First-principles data

6H-Ba3ZnRu2O9
functional: r2SCAN shifted to the HSE06 gap
refractive index at 589 nm (across c): 2.44
refractive index at 589 nm (along c): 2.71